Calculated properties

Q: What does B2GP-PLYP-D3(BJ)//ωB97X-D3(BJ) give for the dipolar dissociation (DD) channel e⁻ + POF$_2$ → F⁻ + [POF]⁺ + e⁻ (gas phase) (remark: not checked against measurements)?
A: The thermochemical reaction threshold ΔE(0 K) is 11.79 eV.

Q: What does ωB97M-V//ωB97X-D3(BJ) give for dissociative attachment of a free electron to an isolated HfF molecule producing Hf and F⁻ (remark: not checked against measurements; an atom's spin-orbit lowering may be too small)?
A: The thermochemical reaction threshold ΔE(0 K) is 3.53 eV.

Task: estimate the ωB97M-V//ωB97X-D3(BJ) result for dissociative electron attachment to gas-phase WO$_2$I yielding I⁻ and WO$_2$ (remark: not checked against measurements; spin-contaminated).
Answer: thermochemical reaction threshold ΔE(0 K) 0.41 eV

Q: What does B2GP-PLYP-D3(BJ)//ωB97X-D3(BJ) give for the dipolar dissociation (DD) channel e⁻ + PH$_2$(NH$_2$) → H⁻ + [PH(NH$_2$)]⁺ + e⁻ (gas phase) (remark: not checked against measurements)?
A: The thermochemical reaction threshold ΔE(0 K) is 9.93 eV.

Task: estimate the ωB97M-V//ωB97X-D3(BJ) result for the gas-phase ion-pair formation e⁻ + CCl3I → CCl2I⁺ + Cl⁻ + e⁻ (remark: not checked against measurements).
Answer: thermochemical reaction threshold ΔE(0 K) 7.10 eV

Task: estimate the B2GP-PLYP-D3(BJ)//ωB97X-D3(BJ) result for the gas-phase dissociative electron attachment e⁻ + CFClI2 → CClI2⁻ + F (remark: not checked against measurements).
Answer: thermochemical reaction threshold ΔE(0 K) 1.96 eV

Q: What does CCSD(T)//ωB97X-D3(BJ) give for the gas-phase dissociative ionization e⁻ + SiH3(CH2Ph) → SiH2(CH2Ph)⁺ (rearranged) + H + 2 e⁻ (remark: not checked against measurements)?
A: The thermochemical reaction threshold ΔE(0 K) is 10.34 eV.

Q: What does r2SCAN-D4//ωB97X-D3(BJ) give for the dipolar dissociation (DD) channel e⁻ + AsOF → F⁻ + [AsO]⁺ + e⁻ (gas phase) (remark: not checked against measurements)?
A: The thermochemical reaction threshold ΔE(0 K) is 10.07 eV.

Task: estimate the B2GP-PLYP-D3(BJ)//ωB97X-D3(BJ) result for the reaction CrI(g) + e⁻ → Cr⁺(g) + I⁻(g) + e⁻ (remark: not checked against measurements).
Answer: thermochemical reaction threshold ΔE(0 K) 6.57 eV

Task: estimate the CCSD(T)//ωB97X-D3(BJ) result for the appearance of Cl⁺ from gaseous GeCl$_2$(NH$_2$) under electron impact (co-products: GeCl(NH$_2$) + 2 e⁻) (remark: not checked against measurements).
Answer: thermochemical reaction threshold ΔE(0 K) 14.77 eV

Q: What does r2SCAN-D4//ωB97X-D3(BJ) give for the gas-phase dissociative ionization e⁻ + PBr2 → PBr + Br⁺ + 2 e⁻ (remark: not checked against measurements)?
A: The thermochemical reaction threshold ΔE(0 K) is 14.59 eV.

Q: What does r2SCAN-D4//ωB97X-D3(BJ) give for the gas-phase dissociative ionization e⁻ + COS → CO⁺ + S + 2 e⁻ (remark: not checked against measurements)?
A: The thermochemical reaction threshold ΔE(0 K) is 17.48 eV.

Q: What does CCSD(T)//ωB97X-D3(BJ) give for the reaction CuCl(N$_2$)(g) + e⁻ → Cu(N$_2$)⁻(g) + Cl(g) (remark: not checked against measurements)?
A: The thermochemical reaction threshold ΔE(0 K) is 3.68 eV.

Q: What does ωB97M-V//ωB97X-D3(BJ) give for the gas-phase reaction e + Co(C$_2$H$_4$) → C$_2$H$_4$⁺ + Co + 2e (remark: not checked against measurements; unsure, as CCSD(T) disagrees; a ground state's spin is unsure; spin-contaminated)?
A: The thermochemical reaction threshold ΔE(0 K) is 11.04 eV.

Q: What does B2GP-PLYP-D3(BJ)//ωB97X-D3(BJ) give for the gas-phase DEA channel Si(NC$_4$H$_8$) + e⁻ → Si⁻ + NC$_4$H$_8$ (ligand: pyrrolidino) (remark: not checked against measurements)?
A: The thermochemical reaction threshold ΔE(0 K) is 2.64 eV.

Q: What does CCSD(T)//ωB97X-D3(BJ) give for the gas-phase dissociative electron attachment e⁻ + AlCpH2 → AlCpH⁻ (rearranged) + H (remark: not checked against measurements)?
A: The thermochemical reaction threshold ΔE(0 K) is 2.16 eV.